Computed values

## H_1 on Cu(110)
transition-state theory on RPBE with r2SCAN+rVV10's prefactor results
remark: the same calculation in r2SCAN+rVV10 missed its lab check on barriers
jump rate per path along the easiest diffusion direction at 25 °C: 7.5e+10 s⁻¹
jump rate per path along the easiest diffusion direction at 100 °C: 2.2e+11 s⁻¹
jump rate per path along the easiest diffusion direction at 250 °C: 7.7e+11 s⁻¹